Computed values

Within WC, LiZrPdGa in F-43m, no. 216 is found to have an average electron effective mass of 1.07 m₀. ZrTeSe4 in C2/m, no. 12 was studied in rVV10, where its average electron effective mass equals 0.11 m₀. Within DFT-PBEsol, Pb2MgSSe2 in Imm2, no. 44 is found to have an average electron effective mass of 0.20 m₀. Within r2SCAN+D3(BJ), CsLiSnBr6 in P312 is found to have an average electron effective mass of 0.94 m₀.